## HfO2(-111) (monoclinic, hydroxylated, 2.3 terminal OH nm⁻² + 2.3 bridging OH nm⁻²), surface Hf atom (bonded to 6 O, and to Cl of the adsorbate; 1.9 Å below the adsorbate-free surface's top heavy atom; one of 2 alike) beside intact adsorbed WCl6, surface coverage 0.76 nm⁻²
PBEsol ΔSCF on r2SCAN+rVV10 geometries results
remark: its lab check passed, but had no case like this; its calibration, in a metal, may not carry over; at best metastable, as a reacted form is lower; a bond of the surface opens; less sure for a transition metal in a compound
core-level Hf 4f7/2 binding energy (from the vacuum level of the adsorbate-free surface, calibrated to one measured line): 21.06 eV